| crystal | space group | functional | result |
|---|---|---|---|
| Ni3Ge2Si | Pmmn | DFT-r2SCAN | atomic volume 12.4 Å^3/atom |
| MnP-type MoAs | - | DFT-r2SCAN | formation energy -0.27 eV atom⁻¹ |
| Cu5Tl2Te5 | Cmcm | DFT-PBEsol | formation energy -0.10 eV atom⁻¹ |
| Ca3Rb2Si4Te4O24 | R-3 | DFT-HSE06 | calculated bandgap 5.38 eV |